According to RPBE ΔSCF on r²SCAN+rVV10 geometries, a surface Ru atom (bonded to 6 Al and 4 Ru, and to Si of the adsorbate; level with the adsorbate-free surface's top heavy atom) beside reacted SiI4 (split into ISi (on Ru) and 3 × I (on Ru)) on RuAl(110) (clean surface) (surface coverage 1.00 nm⁻²) (remark: its lab check passed, but had no case like this; other products may be lower) has a Ru 3d5/2 binding energy shift relative to the substrate peak of 0.15 eV.